Ba4N (P-1, triclinic) | r2SCAN+rVV10 | closest Ba–N contact distance: 2.54 Å | nearest-neighbour spacing d(Ba–Ba): 3.47 Å